Simulation summary

- beta-Si3N4 (P63/m), Zr on Si's site, charge -1, spin 1/2, about Cs symmetry, nucleus: Si with 4 N at 1.73 to 1.74 Å, 4.59 Å from the atom with the most spin: PBEsol on HSE06 geometries net spin on the atom (in its Voronoi cell) 0.017 electrons
- a-In–Ga–Zn–O with cation ratio In:Ga:Zn = 2:1:3, interstitial H (charge 0; as H on metal; nearest metals Zn at 1.7 Å, Zn at 1.7 Å, Zn at 2.6 Å, Zn at 2.8 Å and Zn at 3.1 Å): HSE06 on r²SCAN geometries (remark: not checked against measurements; a learned potential made the glass; this form is never the stable one in HSE06) standard deviation of the whole ESR pattern from In, Ga and H hyperfine splittings 10.7 mT, standard deviation of the whole ESR pattern from In, Ga and H hyperfine splittings (without the nucleus that adds most) 4.5 mT, participation ratio of the spin (as a share of a cell of about 160 atoms) 0.062
- reaction Sc(cyclo[CCHCHCHCH])Cp2* → ScCp2* + cyclo[CCHCHCHCH]* on Al/Sc-terminated Al3Sc(111): rev-vdW-DF2 (remark: the surface itself rearranges) Sc-C distance in the transition state (breaking bond) 3.46 Å, magnitude of the transition state's imaginary frequency (rigid slab) 76 cm-1, net Bader charge on the adsorbate in the transition state -1.32 e, zero-point correction to the forward barrier 0.00 eV
- gallium zinc oxide (amorphous, 1 Ga per 5 Zn), O atom (of a hydroxyl; neighbours Zn at 1.98 Å (which has 4 O), Zn at 2.04 Å (4 O); H at 0.968 Å; 0.97 Å from the defect) at an O vacancy holding two H (charge +2; as one H on metal and a hydroxyl; the missing O was bonded to 2 Ga and 1 Zn; nearest metals Ga at 1.4 Å, Zn at 1.9 Å, Ga at 2.3 Å, Zn at 3.6 Å and Zn at 3.6 Å): LAK on r²SCAN geometries (remark: such values missed their lab check; a learned potential made the glass; includes a lasting rearrangement of the glass) quadrupole coupling C_Q of ¹⁷O -6.44 MHz, field-gradient asymmetry η 0.34
- the gas-phase dissociative ionization e⁻ + SiEtF → SiF⁺ + C2H5 + 2 e⁻: CCSD(T)//ωB97X-D3(BJ) (remark: not checked against measurements) thermochemical threshold energy at 0 K 10.38 eV
- gas-phase reaction WO2Br → WOBr + O: RPBE//PBE0-D3(BJ) (remark: not checked against measurements) reaction enthalpy at 298 K 696.4 kJ/mol
- wurtzite-structure (B4) CoO(0001) with 5.7 bridging OH per nm², standing in for the native oxide of cobalt, HfCl4 adsorbed on a full inhibitor layer of acetylacetone (enol) (bound by Hacac + OH* → C5H7O2* + H2O; 2.8 per nm²), in-plane cell area 1.40 nm², pressure of the gas 10 Pa: transition-state theory on rev-vdW-DF2//r²SCAN+rVV10 (remark: not checked against measurements; this method nearly closes the oxide's gap; with estimated vibrations) log10 of the equilibrium fractional coverage by the intact molecule, ignoring reactions (250 °C) 0.0
- atomic Br adsorbed on Si-terminated hexagonal MoSi2(10-11): optB88-vdW//rev-vdW-DF2 (remark: the same calculation in rev-vdW-DF2 missed its lab check on binding energies; the surface itself rearranges) harmonic free energy of adsorption at 10 Pa (200 °C) -2.10 eV, harmonic free energy of adsorption at 10 Pa (300 °C) -1.89 eV, harmonic free energy of adsorption at 10 Pa (400 °C) -1.69 eV
- AlH(CH3)I(a) → AlH(CH3)(a) + I(a) on the Al-terminated (001) face of θ-CuAl2: r²SCAN+rVV10//rev-vdW-DF2 (remark: this method puts whole depositions too far uphill) reaction energy (each species adsorbed separately) 0.05 eV
- *SiCl2I → *SiCl2 + *I on CoSi2(111) (Si-terminated): rev-vdW-DF2 (remark: this method missed its lab check) activation barrier from the adsorbed reactant 0.04 eV
- interface model of monoclinic HfO2(001) on a-SiO2, O atom (bonded to 1 H at 0.97 Å and 2 Hf at 2.06 to 2.17 Å; bonded to the added H; 0.5 Å into the monoclinic HfO2 from the interface) at an O vacancy with added 2 H (charge +4; 0.9 Å into the amorphous SiO2 from the interface) in a stack: HSE06 ΔSCF (remark: atoms' shifts narrowly missed their lab check; one small model of the interface; includes a wider rearrangement of the stack; atoms move off their sites; the passivant doesn't stay bonded at the defect; the defect has rebonded away from its first site) core-level O 1s binding-energy shift (relative to the same atom without the defect) 1.99 eV
- wurtzite AlN with Mg on 8.33% of the cation sites and Ta on 4.17% of the cation sites, stress-free, one quasi-random Al42Mg4Ta2N48 cell: HSE06 (remark: the same calculation in r2SCAN+rVV10 missed its lab check) electromechanical coupling kt² 9.6 %